Calculated properties

Within HSE06, Ag3Au4Pd (I4/mmm) (+1.2% biaxial strain in the (001) plane) is found to have an average DOS within approximately ±0.2 eV of the Fermi level of 0.277 states/eV per atom, a strain energy of 1.297 meV per atom and an average in-plane stress (σxx + σyy)/2 (tensile > 0) of 1.038 GPa.
RuI3 (R-3) was studied in HSE06, where its average DOS within approximately ±0.2 eV of the Fermi level equals 1.002 states/eV per atom.
Within TM, Ru2CuNiAl4 (P4mm) is found to have an average DOS within approximately ±0.2 eV of the Fermi level of 0.541 states/eV per atom.
Within vdW-DF3-opt2, PtNbHfS6 (P3m1) is found to have an average DOS within approximately ±0.2 eV of the Fermi level of 0.292 states/eV per atom.
RhRuMnGe (F-43m) (-3% biaxial strain in the (001) plane, other dimensions held) was studied in r²SCAN, where its average DOS within approximately ±0.2 eV of the Fermi level equals 0.508 states/eV per atom, its mean Fermi speed equals 2.759 10⁵ m/s, its electron spin polarization in an energy window around EF equals 90.59 %, its largest on-site spin moment equals 3.477 μB, its strain energy equals 41.61 meV per atom and its average in-plane stress (σxx + σyy)/2 (tensile > 0) equals -17.26 GPa.
Within HSE06, NpPt (Cmcm) (+2% biaxial strain in the (001) plane) is found to have an average DOS within approximately ±0.2 eV of the Fermi level of 0.529 states/eV per atom, an electron spin polarization in an energy window around EF of 15.50 %, a largest on-site spin moment of 3.805 μB, a strain energy of 3.609 meV per atom and an average in-plane stress (σxx + σyy)/2 (tensile > 0) of 1.348 GPa.
Within optPBE-vdW, GaCr2C MAX phase (P63/mmc) (-1% biaxial strain in the (0001) plane) is found to have an average DOS within approximately ±0.2 eV of the Fermi level of 0.860 states/eV per atom, a strain energy of 2.064 meV per atom and an average in-plane stress (σxx + σyy)/2 (tensile > 0) of -3.097 GPa.
Within HSEsol+SOC, ZnIrLaCa (Amm2) (-2.25% uniaxial strain along [001], other dimensions held) is found to have an average DOS within approximately ±0.2 eV of the Fermi level of 0.523 states/eV per atom, a mean Fermi speed of 4.092 10⁵ m/s, a strain energy of 3.371 meV per atom and a uniaxial stress (+ tensile, − compressive) of -2.021 GPa.
ZrLuSi2 (Amm2) was studied in PBEsol, where its average DOS within approximately ±0.2 eV of the Fermi level equals 0.415 states/eV per atom, its mean Fermi speed equals 4.040 10⁵ m/s, its Voigt–Reuss–Hill shear modulus equals 82.08 GPa, its E_VRH equals 202.2 GPa, its Hill-averaged Poisson ratio equals 0.232 and its longitudinal sound speed in the polycrystalline material equals 5.650 km/s.
Within HSE06, Hf2Zr4MnSn2 (Amm2) is found to have an average DOS within approximately ±0.2 eV of the Fermi level of 0.712 states/eV per atom.
A two-dimensional (2D) nanosheet of SnWSeS3 was studied in r²SCAN+rVV10, where its average DOS within approximately ±0.2 eV of the Fermi level equals 0.262 states/eV per atom.
Within BEEF-vdW, Hf3SiO (Cmcm) (+2.25% shear strain between [100] and [010]) is found to have an average DOS within approximately ±0.2 eV of the Fermi level of 0.292 states/eV per atom.
Within HSE06, NiCoAs (P4/nmm) (remark: doubtful: the cells may be in different spin or electronic states, so their differences needn't come from the stated change) is found to have an average DOS within approximately ±0.2 eV of the Fermi level of 0.217 states/eV per atom.
Within SCAN+rVV10, BaNiIrSi2 (I-4m2) is found to have an average DOS within approximately ±0.2 eV of the Fermi level of 0.474 states/eV per atom.
Ga2Ir3Sr (P6/mmm) (+2.25% shear strain between [1-100] and [11-20]) was studied in SG4 (remark: doubtful), where its average DOS within approximately ±0.2 eV of the Fermi level equals 0.527 states/eV per atom.
Within BEEF-vdW, Al2Cu2NiPtTa2 (P-4m2) is found to have an average DOS within approximately ±0.2 eV of the Fermi level of 0.460 states/eV per atom.